Compound; Space group; observed; Method; Heat of formation [eV/atom]
C3BiH9; P-1; -; r²SCAN+rVV10; -0.05
PrCo2In; Pmma; -; r2SCAN; -0.23
HfAs2O7; P21/c; -; r2SCAN; -2.08
Er3Pd7P4; C2/m; -; r2SCAN; -1.08
RhSn4; Ccce; -; r2SCAN; -0.20
KNbF6; P4_2/mcm; -; r2SCAN; -3.40
C14H20N2O10; P-1; -; r²SCAN+rVV10; -0.55
Sc3MoC4; Immm; -; r2SCAN; -0.49
HfZrPt6; P6_3/mmc; -; r2SCAN; -1.13
Cs2MgF4; I4/mmm; -; r2SCAN; -3.34
Rb5Hf2F13; C2/m; -; r2SCAN; -3.62
Cs3CrBr6; P2_1/c; -; r²SCAN+U+rVV10; -1.62
GeS; Fddd; GeS (Pnma): formation enthalpy -69 kJ/mol (298 K); r2SCAN; -0.16
Na2LiPaSe4; P2/m; -; r²SCAN+rVV10; -1.50
YNi2Al3; P6/mmm; -; r2SCAN; -0.66
Li4CuP6O18; P1; -; r²SCAN+U; -2.37
Pd5PtAs; P4/mmm; -; r2SCAN; -0.22
MnFeB2; Pmn21; -; r2SCAN; -0.36
RbInSb; C2/m; -; r²SCAN+rVV10; -0.51
La3GaO; P4/mmm; -; r2SCAN; -1.43
Cs3KMn2Br8; P-3m1; -; r²SCAN+U+rVV10; -1.68
Cm2Ge2O7; P1; -; r2SCAN; -2.68
MgFeTeO6; P312; -; r²SCAN+U; -1.64
Li2AgP4O12; P-1; -; r2SCAN; -2.15
Pd3Pt7; C2/m; -; r2SCAN; -0.03
Rb3V2Cl2F5; I4/mmm; -; r²SCAN+U; -2.74
YAgZn2; Cmcm; -; r2SCAN; -0.33
MgMoRh6; P4/mmm; -; r2SCAN; -0.28
Sr2GaBi5; I4mm; -; r²SCAN+rVV10; -0.47
ZrVBr6; P-31m; -; r²SCAN+U+rVV10; -1.43
BaZnAlGe2; I-4m2; -; r2SCAN; -0.42
Ba5Au2O2; C2/m; -; r²SCAN+rVV10; -1.52